Q: What does DFT (r2SCAN) give for LaMnCoGe (R3m)?
A: The net spin moment is 0.8 μ_B/atom.

Task: estimate the DFT (PBE) result for a (010)-oriented surface of TiW5 (No. 65) (6.7 Å thin film).
Answer: average DOS within approximately ±0.2 eV of the Fermi level 0.922 states/eV per atom